CrFePd6 (space group No. 107) / DFT-PBEsol / net magnetization: 0.8 μB/atom
MnBr2 (space group P-3m1), on the lattice of CoBr2 / rev-vdW-DF2 / net magnetization: 1.7 μB/atom
PtCo2Ni (space group No. 156), uniaxial strain ∥ [1-100]: -1.6% / DFT-PBEsol / net magnetization: 1.1 μB/atom
CoPt (space group No. 221) / vdW-DF-cx / net magnetization: 1.1 μB/atom [lab value: CoPt (CuAu type, P4/mmm): saturation moment per atom = 1 μB (0 K, ordered state)]